Simulation summary

formula & space group & system & functional & result \\
\hline
TaNb3As2P2 & Cm & - & BLYP & density of states within about 0.4 eV of the Fermi level 0.279 states/eV per atom \\
anti-CdI2-type dititanium monoxide & - & Gd substitutional on Ti, 1 out of 18 & optB86b-vdW+U & density of states within about 0.4 eV of the Fermi level 0.520 states/eV per atom; spin polarisation near the Fermi level -4.11 %; net spin moment of the cell 7.12 μB; largest spin moment on one atom 6.915 μB \\
Ti4AuSbN2 & P-6m2, no. 187 & - & hybrid DFT (HSE06) & density of states within about 0.4 eV of the Fermi level 0.546 states/eV per atom \\
TiIr2Ga & I4/mmm & neutral Ir-on-Ga antisite, 32-atom cell & r²SCAN+SOC & density of states within about 0.4 eV of the Fermi level 0.332 states/eV per atom \\